Calculated properties

Compound & Space group & experiment & Method & Result \\
\hline
monoclinic TiGeO4 & P2/c & - & r²SCAN & electronic part of the relative permittivity (ε_el) 5.50; minimum optical phonon frequency at q = 0 166 cm^-1; wavenumber of the highest vibrational mode at the Brillouin zone center with TO–LO splitting 816 cm^-1; mean wavenumber of the polar vibrational modes 275 cm^-1 \\
trigonal lithium cobalt oxide & P-3m1 & - & r2SCAN+U & electronic part of the relative permittivity (ε_el) 5.29; frequency of the lowest-lying optical mode 162 cm^-1; wavenumber of the highest vibrational mode at the Brillouin zone center with TO–LO splitting 716 cm^-1; frequency ω for in-phase motion of lithium and its periodic copies 345 cm^-1 \\
trigonal germanium dibromide & P-3 & - & r²SCAN & electronic part of the relative permittivity (ε_el) 5.10 \\
monoclinic LaCuTeSe & P21/m & - & r²SCAN & electronic part of the relative permittivity (ε_el) 10.07; minimum optical phonon frequency at q = 0 47 cm^-1; highest vibrational frequency 200 cm^-1 \\
orthorhombic SrCaSi & Pnma & - & r²SCAN & electronic part of the relative permittivity (ε_el) 12.18; minimum optical phonon frequency at q = 0 73 cm^-1; wavenumber of the highest vibrational mode at the Brillouin zone center with TO–LO splitting 277 cm^-1 \\
orthorhombic LaBiS3 & Pnma & - & r²SCAN & electronic part of the relative permittivity (ε_el) 8.94; minimum optical phonon frequency at q = 0 30 cm^-1; wavenumber of the highest vibrational mode at the Brillouin zone center with TO–LO splitting 318 cm^-1 \\
monoclinic ScMoO4 & C2/m & - & r²SCAN & electronic part of the relative permittivity (ε_el) 6.49 \\
Fr2NaAsI6 & Fm-3m & - & r²SCAN & electronic part of the relative permittivity (ε_el) 4.60 \\
K2SrTa2O7 & I4/mmm & - & r²SCAN & electronic part of the relative permittivity (ε_el) 3.84; frequency of the lowest-lying optical mode 67 cm^-1; wavenumber of the highest vibrational mode at the Brillouin zone center with TO–LO splitting 821 cm^-1 \\
orthorhombic BaGeN2 & Cmce & - & r²SCAN & electronic part of the relative permittivity (ε_el) 5.33; minimum optical phonon frequency at q = 0 70 cm^-1; wavenumber of the highest vibrational mode at the Brillouin zone center with TO–LO splitting 882 cm^-1; mean wavenumber of the polar vibrational modes 123 cm^-1 \\
cubic sodium hexafluoroscandate & Fm-3m & - & r²SCAN & electronic part of the relative permittivity (ε_el) 1.93 \\
tetragonal BeIn2Se4 & I-42m & - & r²SCAN & electronic part of the relative permittivity (ε_el) 6.69; frequency of the lowest-lying optical mode 71 cm^-1; wavenumber of the highest vibrational mode at the Brillouin zone center with TO–LO splitting 490 cm^-1; maximum refractive index n over all polarization directions 2.59; average transverse effective charge of indium 2.91 e \\
wolframite-type magnesium molybdate & - & - & r²SCAN & electronic part of the relative permittivity (ε_el) 4.49; minimum optical phonon frequency at q = 0 110 cm^-1; wavenumber of the highest vibrational mode at the Brillouin zone center with TO–LO splitting 923 cm^-1 \\
sanbornite (barium disilicate) & - & - & r²SCAN & electronic part of the relative permittivity (ε_el) 2.63; minimum optical phonon frequency at q = 0 53 cm^-1; wavenumber of the highest vibrational mode at the Brillouin zone center with TO–LO splitting 1175 cm^-1 \\
trigonal BaBe2(PO4)2 & P-3 & - & r²SCAN & electronic part of the relative permittivity (ε_el) 2.55; minimum optical phonon frequency at q = 0 55 cm^-1; wavenumber of the highest vibrational mode at the Brillouin zone center with TO–LO splitting 1389 cm^-1 \\
orthorhombic Ta2O3F4 & Cmcm & - & HSE06 & electronic part of the relative permittivity (ε_el) 2.93; minimum optical phonon frequency at q = 0 42 cm^-1; wavenumber of the highest vibrational mode at the Brillouin zone center with TO–LO splitting 1053 cm^-1 \\
monoclinic KNa2B3O6 & C2/c & - & r²SCAN & electronic part of the relative permittivity (ε_el) 2.36; frequency of the lowest-lying optical mode 72 cm^-1; wavenumber of the highest vibrational mode at the Brillouin zone center with TO–LO splitting 1565 cm^-1; reciprocal effective permittivity for polarons (1/ε∞ − 1/ε0) 0.295 \\
orthorhombic calcium titanate & Pnma & electronic permittivity 6 (300 K) & r²SCAN & electronic part of the relative permittivity (ε_el) 5.64; minimum optical phonon frequency at q = 0 -33 cm^-1; wavenumber of the highest vibrational mode at the Brillouin zone center with TO–LO splitting 813 cm^-1 \\
rhombohedral TlScO2 & R-3m & - & r²SCAN & electronic part of the relative permittivity (ε_el) 7.92; minimum optical phonon frequency at q = 0 21 cm^-1; wavenumber of the highest vibrational mode at the Brillouin zone center with TO–LO splitting 578 cm^-1 \\
PbBiO2Cl & Cmcm & - & r²SCAN & electronic part of the relative permittivity (ε_el) 5.21; minimum optical phonon frequency at q = 0 68 cm^-1; wavenumber of the highest vibrational mode at the Brillouin zone center with TO–LO splitting 561 cm^-1; mean wavenumber of the polar vibrational modes 100 cm^-1 \\
K3TlF6 & Pn-3 & - & r²SCAN & electronic part of the relative permittivity (ε_el) 2.06; minimum optical phonon frequency at q = 0 -72 cm^-1; wavenumber of the highest vibrational mode at the Brillouin zone center with TO–LO splitting 465 cm^-1 \\
tetragonal Na2BaUOS4 & P4/m & - & r²SCAN & electronic part of the relative permittivity (ε_el) 6.16; frequency of the lowest-lying optical mode -23 cm^-1; wavenumber of the highest vibrational mode at the Brillouin zone center with TO–LO splitting 645 cm^-1 \\
anhydrite (calcium sulfate) & Cmcm & electronic permittivity 2.5 (anhydrite, polycrystal, optical frequencies) & r²SCAN & electronic part of the relative permittivity (ε_el) 2.59; minimum optical phonon frequency at q = 0 61 cm^-1; wavenumber of the highest vibrational mode at the Brillouin zone center with TO–LO splitting 1240 cm^-1 \\
orthorhombic KMgBr2Cl & Cmcm & - & r²SCAN & electronic part of the relative permittivity (ε_el) 2.98 \\
monoclinic TaOI2 & C2/m & - & r²SCAN & electronic part of the relative permittivity (ε_el) 6.47 \\
orthorhombic RbCdScTe3 & Cmcm & - & PBEsol & electronic part of the relative permittivity (ε_el) 8.48; minimum optical phonon frequency at q = 0 34 cm^-1; wavenumber of the highest vibrational mode at the Brillouin zone center with TO–LO splitting 227 cm^-1; max. principal BEC of Sc 5.29 e; maximum refractive index n over all polarization directions 3.15 \\
orthorhombic Li3H2F & Cmcm & - & r²SCAN & electronic part of the relative permittivity (ε_el) 2.66; minimum optical phonon frequency at q = 0 91 cm^-1; wavenumber of the highest vibrational mode at the Brillouin zone center with TO–LO splitting 1181 cm^-1; mean wavenumber of the polar vibrational modes 326 cm^-1 \\
hexagonal PrYCl6 & P-6 & - & r²SCAN & electronic part of the relative permittivity (ε_el) 3.59; minimum optical phonon frequency at q = 0 95 cm^-1; wavenumber of the highest vibrational mode at the Brillouin zone center with TO–LO splitting 267 cm^-1; Reststrahlen band width (Re ε < 0) within 30–330 cm⁻¹ 79 cm^-1; ω_min of the polar optical modes 156 cm^-1 \\
PbO & P4/nmm & - & r²SCAN & electronic part of the relative permittivity (ε_el) 5.55; frequency of the lowest-lying optical mode 83 cm^-1; wavenumber of the highest vibrational mode at the Brillouin zone center with TO–LO splitting 488 cm^-1 \\
trigonal AsTeI & P3m1 & - & r²SCAN & electronic part of the relative permittivity (ε_el) 15.50 \\
tetragonal gallium(I) tetrachloroaluminate & P4/n & - & r²SCAN & electronic part of the relative permittivity (ε_el) 3.04 \\
monoclinic mercurous tungstate & C2/c & - & r²SCAN & electronic part of the relative permittivity (ε_el) 5.85 \\